crystal  space group  case  functional  remark  result
dissociation of adsorbed SiH2Cl2 into SiHCl2* and H* on Si-terminated NbSi2(10-12) bearing 7.8 CH3 per nm²  -  1.53 nm² cell  rev-vdW-DF2  this method missed its lab check on clean surfaces' barriers; the surface itself rearranges; the layer rearranges into a higher form than its reference, and a lower one may exist; may include a further rebuilding of the surface; the barrier may be far too high, as the top wasn't joined to the reactant; no saddle, as the path falls straight to the products  maximum energy along the proposed path relative to the separately adsorbed products 1.13 eV
Sn(NMe2)4 adsorbed on GaN(0001), with OH on three in four of the top Ga atoms and H2O on the rest  -  coverage 0.95 per nm², intact  rev-vdW-DF2//r²SCAN+rVV10  not checked against measurements; the slab has an unscreened polarization field; the surface is metastable, as it has a lower form  adsorbate binding energy E_b (more negative = stronger binding) -0.86 eV
one Ca atom on a substrate-free 1T-TiS2 single layer with an isolated S vacancy in the upper atomic plane of S  -  -  RPBE on r²SCAN+rVV10 geometries  not checked against measurements  top-to-bottom penetration barrier (E_b) from the as-landed adsorbed state 2.08 eV; out-of-plane diffusion barrier across the sheet from the bottom side, from the landing site 2.57 eV
Rh in place of one Co atom 2.1 Å below the Al/Co-terminated CoAl(110) surface  -  -  rev-vdW-DF2  -  height of Rh relative to the top atomic plane of the clean surface -2.12 Å; Rh displacement from the ideal lattice site 0.03 Å; nearest Rh–Al separation 2.49 Å; nearest Rh–Co separation 2.80 Å; Bader net atomic charge Q(Rh) -2.25 e; maximum host-atom displacement 0.09 Å
transition state for the gas-phase ligand-exchange reaction Co(CH2CHCH2)(CO)3 + Al(C2H5)3 → Co(C2H5)(CO)3 + Al(CH2CHCH2)(C2H5)2  -  singlet path, step 1 of 2  ωB97X-D3(BJ)  -  magnitude of the imaginary vibrational frequency 44 cm^-1; q_Hirshfeld (first reactant fragment) 0.19 e
4H-SiC  -  (Cl_C + F_i) complex, on the hexagonal site of C, net spin 0 μB at charge 0 and 1 μB at charge -1, in a metastable form at charge 0  DD-r²SCAN  a lower electronic state was found; such values missed their lab check  E_rel (q = 0, from the q = -1 geometry) 0.63 eV; mean number of phonons emitted (Huang–Rhys factor) on relaxing in charge state 0 from the charge -1 geometry 12; effective phonon frequency ħΩ for charge state 0 in the 0/-1 configuration coordinate diagram 47 meV; E_rel (q = -1, from the q = 0 geometry) 0.54 eV; mean number of phonons emitted (Huang–Rhys factor) on relaxing in charge state -1 from the charge 0 geometry 11; effective phonon frequency ħΩ for charge state -1 in the 0/-1 configuration coordinate diagram 44 meV
CoSi2  -  open [11-2] step on the (111) surface, fluorite structure, unreconstructed, terrace ending in a whole Si-Co-Si layer, one layer high, from the vicinal (597) surface with terraces 13.2 Å wide, second lowest-energy edge termination in PBEsol at midway chemical potentials, whose least coordinated atom is Si with 5 neighbours, stoichiometric  r²SCAN+rVV10 on rescaled PBEsol geometries  this method missed its lab check  E_step per period along the step 1812 meV; step energy per unit length 278.8 meV/Å
Ni3Si  Pm-3m  interstitial Ar, another low site, Ar takes a site of Si and pushes that atom out, Ar next to 11 Ni and 2 Si, host Si/Ni displaced off the lattice sites, 0.51 Å from the nearest ideal Si site  r²SCAN+rVV10 on rescaled r²SCAN geometries  not checked against measurements; the lowest interstitial has a host atom off its site, which may take a high barrier to reach; the small cell strains the interstitial, raising its energy  energy above the r2SCAN most stable configuration, Ar neighboured by 11 Ni and 1 Si with one Si atom shifted from its own site to an Ni site and host Ni displaced, ZPE not included 0.08 eV
single V atom on freestanding 1H-MoTe2 monolayer with an Te divacancy formed by removing the top and bottom Te atoms of one column  -  -  rev-vdW-DF2 on r²SCAN+rVV10 geometries  not checked against measurements; leaving the opening costs more  through-plane migration barrier across the sheet from the landing site 0.92 eV
beta-Si3N4  P63/m  Hf on Si's site next to P on Si's site, charge +1, atom: P with 4 N at 1.60 to 1.66 Å, part of the defect  HSE06 ΔSCF on r²SCAN geometries  such values missed their lab check, which had only other elements  P 2p core-level shift with respect to P_Si in the +1 charge state -0.24 eV
bare Ir(111)  -  Ta atom (bonded to 5 F, and to Ir of the surface) of intact adsorbed TaF5, coverage 0.98 per nm²  PBEsol ΔSCF on r²SCAN+rVV10 geometries  not checked against measurements; less sure for a transition metal in a compound  work-function-corrected Ta 4f7/2 binding energy shift vs. Ta with 5 bonded F neighbours in TaF5 vapour (Φ of the adsorbate-free surface added) -4.03 eV
amorphous In-Ga-Zn oxide (In:Ga:Zn = 1:3:6)  -  Ga atom (bonded to 4 O; 2.39 Å from the defect) at an O vacancy holding two H (charge +2; as one H on metal and a hydroxyl; the missing O was bonded to 4 Zn; nearest metals Zn at 1.8 Å, Zn at 2.1 Å, Zn at 2.7 Å, Zn at 2.9 Å and Ga at 3.5 Å)  HSE06 on r²SCAN geometries  such values missed their lab check; a learned potential made the glass  nuclear quadrupole coupling constant C_Q of ⁷¹Ga 25.8 MHz
one additional He atom incorporated in an amorphous Ru50Ta50 matrix  -  mean over cells, without zero-point energy  r2SCAN meta-GGA  not checked against measurements; a site's energy may be too low, if the glass itself settled; for H in metallic glasses such barriers are mostly above the measured ones; a learned potential made the glass  diffusion activation energy 1.44 eV
Ga3AlP4  P-43m  Cd on Ga's site, an ordered alloy, with the pure elements as reservoirs  r²SCAN with HSE06 band edges  not checked against measurements  formation energy with the Fermi level at midgap 1.08 eV; most stable charge state with the Fermi level at midgap -1 e
beta-Ga2O3  C2/m  Se on O's site, on the O site with 4 Ga neighbours at a mean 2.01 Å, net spin 0 μB at charge +4 and 1 μB at charge +3, in a metastable form at charge +3  HISS  it has rearranged away from the named sites; one charge is never the lowest (negative U); an unsure charge correction; the host also self-traps holes; such barriers missed their lab check, and real ones can be far lower  ΔE_b for hole capture, q = +3 (classical, from potential energy curves along the configuration coordinate) 0.09 eV
the reaction SiF4* → SiF3* + F* on Ru/Si-terminated CsCl-type RuSi(110) precovered with 3.1 Cl per nm²  -  0.97 nm² cell  rev-vdW-DF2  DFT didn't follow the whole path  d_TS(F-Si), breaking bond 1.68 Å; rigid-slab imaginary frequency at the first-order saddle point, given as a positive number 104 cm^-1; total net Bader charge of the adsorbed species in the TS geometry -0.37 e; zero-point energy contribution to the forward activation barrier -0.03 eV
TiSi  Pnma  Zr migration by the vacancy mechanism, on Ti's site, paired with a vacancy of Ti, axes b < c < a  optB86b-vdW on r²SCAN geometries  not checked against measurements  solute–vacancy binding energy (positive = attractive) 0.05 eV
amorphous In-Zn oxide (In:Zn = 2:1)  -  In atom (with a share of the trapped electrons; neighbours O at 2.07, 2.40, 2.41 and 2.46 Å; nearest metal In at 3.00 Å; 1.59 Å from the defect) at an O vacancy (charge 0; the missing O was bonded to 3 In and 1 Zn; nearest metals In at 1.6 Å, In at 2.1 Å, In at 2.4 Å, Zn at 2.7 Å and In at 3.7 Å)  HSE06 ΔSCF on r²SCAN geometries  not checked against measurements; a learned potential made the glass; it may ionize in a larger cell  ΔBE(In 3d) relative to the In mean in the defect-free film -0.57 eV
hydroxylated monoclinic HfO2(-111) surface (2.3 terminal OH/nm², 2.3 bridging OH/nm²)  -  C atom (in C2H6HfN; bonded to 3 H and N; one of 2 alike) of the adsorbed product of the step O-H* + (O)2Hf(NMe2)2* → (O)3Hf(NMe2)* + HNMe2 (earlier: Hf(NMe2)4 binds at O-H and loses NMe2 as HNMe2, then the grafted group loses NMe2 as HNMe2 to another O-H), coverage 0.76 per nm²  PBEsol ΔSCF on r²SCAN+rVV10 geometries  not checked against measurements; the product may have lower forms  C 1s core-level shift (CLS) vs. C bonded to 3 H and N in gas-phase TDMAH, averaged over 8 such atoms -0.48 eV
V_O + 2 H near the a-HfO2/a-InGa3Zn2O8 interface  -  0.7 Å into the amorphous InGa3Zn2O8 from interface 1  r2SCAN meta-GGA  one site in one model; a nearby site is lower; a lower state of another sort isn't counted; a lower structure may be missing; the passivant doesn't stay bonded at the defect; includes a wider rearrangement of the stack; not checked against measurements  energy released on binding 2 free H atoms, for E_F = E_VBM of amorphous InGa3Zn2O8 8.93 eV; E_B (positive = exothermic binding) from 2 atomic H, midgap E_F in a-InGa3Zn2O8 7.22 eV; total binding energy with respect to 2 isolated H atoms (positive = stable), Fermi level at the a-InGa3Zn2O8 conduction band edge 5.51 eV
monolayer HfSSe on monolayer ZrS2, Se-Hf-S from the bottom, in the stacking halfway between AbC AcB and AbC BaC  -  sites lettered from the bottom, anions in capitals, strained to a common lattice  rev-vdW-DF2  not checked against measurements; sensitive to the choice of valence shells  total energy relative to the AbC AcB stacking 15.01 meV per unit cell; perpendicular distance between facing atomic planes of neighbouring layers 3.134 Å
amorphous Ga-Zn oxide (Ga:Zn = 2:1)  -  O atom (bonded to 2 Ga and 2 Zn; 2.12 Å from the defect) at interstitial H (charge +1; as a hydroxyl; nearest metals Zn at 2.4 Å, Ga at 2.4 Å, Ga at 2.5 Å, Zn at 2.6 Å and Ga at 2.7 Å)  r2SCAN meta-GGA  such values missed their lab check; a learned potential made the glass  C_Q(¹⁷O) -3.32 MHz; EFG asymmetry parameter η 0.69
CHCHCHCHCC on the (100) surface of rhodium  -  -  rev-vdW-DF2  -  minimum adsorbate–surface C–Rh distance 1.96 Å; longest carbon-carbon bond length in the adsorbate 1.46 Å
sinoite (Si2N2O)  -  (Al_Si + Al_Si) complex, charge -1, spin 1/2, about C1 symmetry, nucleus: Si with 1 O at 1.62 Å and 3 N at 1.71 to 1.73 Å, 1.73 Å from the atom with the most spin  DD-PBE0 on HSE06 geometries  -  N↑ − N↓ in the atom's Voronoi cell 0.005 electrons
an extra O atom in amorphous Ta50Si20N30  -  mean over cells, most stable site half filled in equilibrium with ideal triplet O2 gas  RPBE on rescaled r²SCAN geometries  not checked against measurements; a most stable site has a host atom moved to another place, and a lower one may have been missed; the glass itself settled at a site, which makes this unsure; a site's energy may be too low, if the glass itself settled; a learned potential made the glass  log10 of the gas pressure in bar at 25 °C -92.9; log10 of the gas pressure in bar at 100 °C -72.3; log10 of the gas pressure in bar at 400 °C -35.9
Zr/Al(100), single adatom at a close-packed step  -  -  r²SCAN+rVV10  this method missed its lab check on metal adatoms; the adatom is metastable, as it's lower once it enters or rearranges the surface  E_ads at the step foot (vs. free atom, negative = bound) -5.129 eV
t-HfO2:Gd (P42/nmc) with 6.25% Gd on the cation sublattice and 1.56% charge-compensating V_O on the O sublattice  -  clamped to the polar phase's (111) plane at +3% biaxial strain, in its own lowest orientation, one quasi-random Hf30Gd2O63 cell  r2SCAN meta-GGA  the same calculation in r2SCAN+rVV10 missed its lab check; the tetragonal cell is distorted, and is tetragonal only on average  energy relative to the polar o-phase (Pca2_1) film -7.1 meV per formula unit
W replacing Mo at the (114)[1-10] STGB in C11b MoSi2  -  one solute atom per 0.81 nm²  r2SCAN meta-GGA  not checked against measurements  E_seg,min (from a substitutional site in bulk MoSi2, negative if bound) 0.02 eV
H-terminated Si(100)-(2×1) with one H per dimer atom  -  reaction Si-H* + Ti(OMe)4 → Si-Ti(OMe)3* + MeOH (ligand exchange on a hydrogen-ended surface), 1.18 nm² cell  r²SCAN+rVV10  -  ΔE_ZPE for the forward barrier from the adsorbed state -0.01 eV; zero-point energy correction to the transition-state energy relative to the separated reactants 0.00 eV; vibrational zero-point contribution to the adsorption energy ΔE_ads in the pre-reaction complex 0.01 eV; zero-point energy correction to the reaction energy (separated reactants to separated products) 0.07 eV
amorphous In-Zn oxide (In:Zn = 5:1)  -  O atom (bonded to 1 In and 3 Zn at 2.02 to 2.10 Å), defect-free, quenched sample 3  LAK on r²SCAN geometries  such values missed their lab check; a learned potential made the glass  C_Q(¹⁷O) -2.69 MHz
GaAs  -  Ni_Ga, neutral, 3 unpaired electrons, 1e20 defects/cm³  PBEsol (partly with r²SCAN force constants) + T-matrix and Boltzmann transport  the same calculation in r2SCAN missed its lab check; leaves out scattering by the defect's spin or reorientation; from a small supercell, whose images affect the defect strongly; sensitive to a small gap between the defect's levels  κ_L (300 K, defect mass perturbation only) 35.6 W m-1 K-1; lattice thermal conductivity κ_L at room temperature including only the force-constant perturbation of the defect 28.9 W m-1 K-1
Ta at the fcc Cu Σ9 (114)[1-10] symmetric tilt GB  -  one solute atom per 1.08 nm²  RPBE  only its sign in r2SCAN was checked against measurements  solute-induced change in the work of separation per solute atom in the Rice-Wang model, solute staying where cleavage leaves it (negative = embrittling) 0.62 eV